1. Cu2 K1 Se4 V1 (space group Ama2): r2SCAN meta-GGA calculated E_gap 1.00 eV
2. La3 N1 Ru1 (space group Pnma): r2SCAN meta-GGA calculated E_gap 0.00 eV
3. O1 Pb1 (space group P2₁3): DD-r²SCANH with spin-orbit coupling calculated E_gap 3.39 eV [experiment: O1 Pb1 (α-O1 Pb1 litharge, tetragonal, P4/nmm): band gap = 1.92 eV]
4. Na2SnSe3 (space group Cc): r²SCAN+rVV10 calculated E_gap 1.57 eV
5. Hg2 O4 W1 (space group C2/c): G0W0 with spin-orbit coupling calculated E_gap 3.00 eV
6. Al1 Hg1 S2 (space group P1̄): r²SCAN+rVV10 calculated E_gap 2.29 eV
7. Cd1 Fr4 P2 (space group Pnnm): HSE06 hybrid DFT calculated E_gap 0.86 eV
8. N1 P1 Sr3 (space group Pm3̄m): HSE06 hybrid DFT calculated E_gap 1.30 eV
9. F6 K3 Tb1 (space group R3): r2SCAN meta-GGA (remark: 4f levels left out) calculated E_gap 7.16 eV
10. Al1 Na1 Te2 (space group I4/mcm): HSE06 with spin-orbit coupling calculated E_gap 1.92 eV
11. Mg2RuH6 (space group I4/m): HSE06 hybrid DFT calculated E_gap 4.55 eV
12. 2H-LiNbS₂: HSE06 with spin-orbit coupling calculated E_gap 1.14 eV
13. Al1 F4 K1 (space group Cm): HSE06 hybrid DFT calculated E_gap 9.36 eV
14. Ag2 Cu1 Ta1 Te4 (space group P4̄2m): HSE06 hybrid DFT calculated E_gap 1.75 eV
15. Rb3As (space group P63/mmc): HSE06 hybrid DFT calculated E_gap 0.35 eV
16. K1 Te2 Y1 (space group R3̄m): HSE06 hybrid DFT calculated E_gap 1.97 eV
17. Br2 H12 Sr7 (space group P6̄): evGW0 calculated E_gap 6.30 eV
18. RbInBr3 (space group R-3): HSE06 hybrid DFT calculated E_gap 1.82 eV
19. CsAlSi (space group P63/mmc): r²SCAN+rVV10 calculated E_gap 0.24 eV
20. hexagonal Li3Sb (space group P63/mmc): HSE06 hybrid DFT calculated E_gap 0.93 eV [experiment: band gap = 1.0 eV (α, Na3As type, thermal gap, approximate)]
21. Br5 Cl3 Ta1 Tl1 (space group P1): r²SCAN+rVV10 calculated E_gap 1.91 eV
22. Nb3As2Se5 (space group I-43m): HSE06 hybrid DFT calculated E_gap 1.36 eV
23. Cd4ZnTe5 (space group I-4): HSE06 hybrid DFT calculated E_gap 1.69 eV [experiment: Cd0.8Zn0.2Te (alloy, F-43m): optical gap = 1.57 eV (300 K, transmission cut-on energy, optical transmission)]
24. Ca1 Ge1 N2 (space group I4̄2d): HSE06 hybrid DFT calculated E_gap 4.03 eV
25. Br2 Rb1 (space group I4/mmm): r²SCAN+rVV10 calculated E_gap 2.06 eV
26. Hf2 Pt1 S2 Se4 (space group P3m1): HSE06 hybrid DFT calculated E_gap 1.02 eV
27. As2 Ge1 Tl2 (space group Ibam): r²SCAN+rVV10 calculated E_gap 0.00 eV
28. α-B₂O₃ (space group P3₁21): HSE06 hybrid DFT calculated E_gap 8.47 eV [experiment: band gap = 9.0 eV (α, hexagonal)]
29. InGeCl3 (space group R3m): GW (G0W0@r²SCAN) calculated E_gap 2.82 eV
30. Ba3Ti3O6(BO3)2 (space group P31m), start: r²SCAN: GW (G0W0@r²SCAN) calculated E_gap 4.66 eV
31. Cu2 Te4 Zn1 Zr1 (space group P4̄2m): HSE06 hybrid DFT calculated E_gap 2.02 eV
32. tetragonal BiOI (space group P4/nmm): G0W0 with spin-orbit coupling calculated E_gap 2.35 eV [experiment: band gap = 1.8 eV (PbFCl type, approximate)]